| formula | system | functional | remark | q_Bader(Ne) [e] | max. atomic displ. (host atoms) [Å] | strain energy of the glass network [eV] |
|---|---|---|---|---|---|---|
| a-LaAlO3 | one Ne atom, static geometry at the minimum-energy site of one simulation cell, centre 2.4 Å from the closest atom of the guest-free glass, closest contact Ne···O = 2.60 Å | r2SCAN+rVV10 | a learned potential made the glass | -0.05 | 0.26 | 0.10 |